DFT results

compound	symmetry	case	functional	remark	result
As-doped 4H-SiC (P6₃mc, 1.0×10²¹ cm⁻³, 2.08% of Si sites substituted)	-	periodically repeated neutral dopants, k site coordinated by 4 C, r2SCAN lattice constants of the pristine host, site symmetry 3m, no SOC	LAK on r2SCAN geometries	not checked against measurements; another form is close in energy, and other methods may prefer it	Fermi level position above the CBM (pristine host, same electron density, compensating jellium) 0.326 eV
Ru(CH2CHCHCH) adsorbed on Ru(0001) precovered with 11.8 O per nm²	-	1.02 nm² cell	rev-vdW-DF2	-	net atoms-in-molecules (AIM) charge of the adsorbate 0.77 e; work function shift upon adsorption -1.30 eV; maximum harmonic vibrational wavenumber of the adsorbate 3109 1/cm
α-Al2O3	R-3c	interstitial H, charge 0, spin 1/2, about S6 symmetry, nucleus: Al with 6 O at 1.85 to 1.98 Å, 2.77 Å from the atom with the most spin, mean of 6 alike	HSE06	this charge is never the stable one; the isotropic part lacks core polarization	isotropic ²⁷Al HFCC -2.52 MHz; ²⁷Al anisotropic hyperfine constant b (A∥ = a + 2b) 0.69 MHz
amorphous Ga-Zn oxide (Ga:Zn = 5:1)	-	O atom (neighbours Ga at 1.81 Å (which has 3 O), Ga at 1.88 Å (4 O), Ga at 1.97 Å (5 O); 1.96 Å from the defect) at an O vacancy holding one H (charge 0; as H on metal; the missing O was bonded to 3 Ga; nearest metals Ga at 1.6 Å, Ga at 1.7 Å, Ga at 1.9 Å, Zn at 3.2 Å and Ga at 3.3 Å)	HSE06 on r2SCAN geometries	not checked against measurements; a learned potential made the glass; this form is never the stable one in HSE06	one-third of the trace of the ¹⁷O hyperfine tensor -38.9 MHz; principal ¹⁷O hyperfine coupling constant of smallest magnitude -22.5 MHz; oxygen-17 principal hyperfine parameter A of intermediate magnitude -23.0 MHz; principal ¹⁷O HFCC (largest in magnitude) -71.2 MHz
clean GaAs(110) slab	-	adsorbed product of the step MoO2Cl2 → MoO2Cl* + Cl*, θ = 0.74 nm⁻²	r2SCAN on r2SCAN+rVV10 geometries	the product may have lower forms	vacuum-level shift upon adsorption (vs. the adsorbate-free surface) 0.14 eV
GaN(0001), with OH on three in four of the top Ga atoms and H2O on the rest, after adsorbing 1.9 HF per nm²	-	1.05 nm² cell	r2SCAN+rVV10	the polar slab has an unscreened field; the starting surface has a lower form	⟨q_Bader⟩, added F, CN_Ga = 1 -0.78 e; mean F-Ga bond length for added fluorine bonded to 1 Ga 1.810 angstrom
gas-phase reaction PtBr2 → PtBr + Br	-	-	ωB97M-V//PBE0-D3(BJ)	not checked against measurements; spin-orbit coupling is treated only roughly; the program warned about an electronic state	BDE at 298 K 264.6 kJ/mol; Gibbs energy change on reaction at 298 K and 1 bar 223 kJ/mol; Gibbs energy change on reaction at 500 K and 1 bar 194 kJ/mol; Gibbs energy change on reaction at 700 K and 1 bar 164 kJ/mol
Ge(100)-(2×1):H with one H bonded to each Ge of every dimer	-	band of the skeletal bend at N bonded to two C and Hf (mixed with the skeletal bend at Hf bonded to Ge and three N; torsion of CH3 bonded to N; one mode per cell) at the reacting site after the step Ge-H* + Hf(NMe2)4 → Ge-Hf(NMe2)3* + HNMe2, computational cell 1.3 nm² in area	PBEsol	not checked against measurements; the product may have lower forms	IR intensity per cell from the dynamic dipole normal to the surface 1.3 km/mol
the aqueous cleavage of the Si-N bond of Si(OH)2F-NHSiH3 (a cluster model of silicon nitride) by OH⁻	-	3 further explicit waters, etchant at 1 mol/L, associative path	DLPNO-CCSD(T)/CBS//B3LYP-D4 plus ωB97M-V/SMD solvation	this method missed its lab check	G(reactant complex) − G(separated reactants) at 25 °C -18.0 kJ/mol; free energy of activation from the separated reactants to the first transition state at 25 °C (Si–O bond formation with 2 hydrogen transfers) 36.6 kJ/mol; Gibbs free energy at 25 °C of adduct intermediate Int1 referenced to the infinitely separated reactants -18.6 kJ/mol; relative free energy of the second transition structure (H transfer) at 25 °C, with the sum of the isolated reactants set to zero 21.3 kJ/mol; relative Gibbs energy of the adduct INT2 (25 °C, separated reactants as zero) 16.8 kJ/mol; Gibbs energy of the third reaction intermediate (adduct) minus the summed Gibbs energies of the individual reactants at 25 °C -6.7 kJ/mol
O-covered Ir(111) (0.25 ML, fcc sites, 2×2)	-	Co atom (in C10H10Co2O4; bonded to 5 C and Co) of reacted dicobalt hexacarbonyl tert-butylacetylene (split into C10H10Co2O4 (on Ir), CO (on Ir and O) and CO2 (with O from the slab, with no bond to the surface)), θ = 0.98 nm⁻²	RPBE ΔSCF on r2SCAN+rVV10 geometries	not checked against measurements; other products may be lower; less sure for a transition metal in a compound	core-level Co 2p3/2 binding-energy shift (relative to Co bonded to 5 C and Co in gaseous CCTBA, after adding the adsorbate-free surface's work function) -2.27 eV
non-polar orthorhombic (Pbcn) HfO2 with La on 6.25% of the cation sites and F on 3.12% of the anion sites	-	stress-free, one quasi-random Hf30La2O62F2 cell	LDA	not checked against measurements	pseudocubic lattice parameter, shortest axis 4.953 angstrom; intermediate pseudocubic lattice parameter 5.153 angstrom; longest pseudocubic lattice parameter 5.599 angstrom
amorphous In-Zn oxide (In:Zn = 1:1)	-	O atom (bonded to 4 In; 2.97 Å from the defect) at interstitial H (charge -1; as H on metal; nearest metals Zn at 1.7 Å, In at 1.9 Å, Zn at 2.5 Å, Zn at 3.2 Å and In at 3.3 Å)	HSE06 on r2SCAN geometries	such values missed their lab check; a learned potential made the glass; usually not the lowest form at this charge	¹⁷O QCC (C_Q) 1.22 MHz